Calculated properties

Calculations on C4H6O3 [P21/c, no. 14] with r2SCAN+rVV10 yield a shear elastic modulus of 9 GPa and an E of 23 GPa.